DFT results

According to DFT-PBEsol, a (11-20) slab of AgCu3Al3 (space group R3m, rhombohedral) (t_film = 6.9 Å) has a vacuum work function of 4.26 eV.
At the MS-PBEl level, a (11-20) slab of PtAuAg2 (space group P-6m2, hexagonal) (t_film = 5.6 Å) shows a vacuum work function of 4.44 eV.
According to DFT-PBEsol, a (010) slab of InAuZrTe3 (space group P2_1/m, monoclinic) (t_film = 6.1 Å) has a vacuum work function of 4.68 eV.
According to BEEF-vdW, a (010) slab of UCoGe (space group Pnma, orthorhombic) (t_film = 6.5 Å) (remark: doubtful) has a vacuum work function of 3.90 eV.
At the TM level, a (110) slab of ordered RuGe0.5Si0.5 (space group Fm-3m, cubic) (t_film = 6.3 Å) shows a vacuum work function of 4.82 eV.
At the SG4 level, a (100) slab of ZnIn5Ga4 (space group C2/m, monoclinic) (t_film = 8.4 Å) shows a vacuum work function of 3.90 eV.
According to r2SCAN+SOC, a (110) slab of AgCu5 (space group P4/mmm, tetragonal) (t_film = 3.7 Å) has a vacuum work function of 4.68 eV.
According to DFT-PBEsol, a (10-11) slab of Nb2W5 (space group R-3m, rhombohedral) (t_film = 7.6 Å) has a vacuum work function of 4.04 eV.
At the SOGGA level, a (0001) slab of Zr3NO (space group R-3, rhombohedral) (t_film = 5.2 Å) shows a vacuum work function of 4.31 eV.
According to DFT-PBEsol, a (110) slab of Ru2NiAl3 (space group P4/mmm, tetragonal) (t_film = 6.3 Å) has a vacuum work function of 4.87 eV.
At the DFT-r2SCAN level, a (11-20) slab of dibarium nitride (Ba2N) (space group R-3m, rhombohedral) (t_film = 9.9 Å) shows a vacuum work function of 2.15 eV.
According to DFT-HSE06, a (100) slab of TiPd5Cu2 (space group I4/mmm, tetragonal) (t_film = 7.9 Å) has a vacuum work function of 4.50 eV.
At the DFT (LDA) level, a (110) slab of ScNi2Zn (space group P4/mmm, tetragonal) (t_film = 6.6 Å) shows a vacuum work function of 4.26 eV.
According to DFT-PBEsol, a (10-11) film of Fe4Ni (about 8 Å thick ({733} on the underlying cubic axes)) has a vacuum work function of 4.45 eV.
According to DFT-PBEsol, a (101) slab of Sm2Ti2O5S2 (space group I4/mmm, tetragonal) (t_film = 11.2 Å) has a vacuum work function of 4.66 eV.
At the DFT-HSE06 level, a (10-11)-cut slab of Zn4Al (around 10 Å thick, {733} surface in the parent cubic setting, substitutional Li on the outermost Zn sites) shows a vacuum work function of 3.43 eV.
At the DFT-HSE06 level, a (010) slab of YPt2In (space group P2_1/m, monoclinic) (t_film = 10.9 Å) shows a vacuum work function of 4.10 eV.
According to DFT-PBEsol, a (100) slab of Ta2WSi2 (space group P4/mbm, tetragonal) (t_film = 13.1 Å) has a vacuum work function of 4.54 eV.
According to DFT-PBEsol, a (010) slab of Th2Al2C3 (space group Pnnm, orthorhombic) (t_film = 17.3 Å) has a vacuum work function of 3.30 eV.
According to r2SCAN+D3(BJ)+SOC, the (110) surface of Mg5LaAg4 (space group P4/mmm) (9.3 Å film) has a vacuum work function of 3.72 eV.
At the r2SCAN+rVV10 level, the (10-10) surface of Rh2Co (space group P-3m1) (4.6 Å film) shows a vacuum work function of 4.79 eV.
At the DFT-PBEsol level, a (100)-cut slab of Mo2CoB2 (approx. thickness 11 Å, Fe instead of the outermost Co) shows a vacuum work function of 4.63 eV.
According to DFT-r2SCAN, the (110) surface of MnFe3 (space group P4/mmm) (5.9 Å film) (remark: doubtful: the cells may be in different spin or electronic states, so their differences needn't come from the stated change) has a vacuum work function of 4.84 eV.
According to HISS, a (010) slab of ordered Zr0.4Ti0.6N (space group Immm, orthorhombic) (t_film = 8.8 Å) has a vacuum work function of 2.23 eV.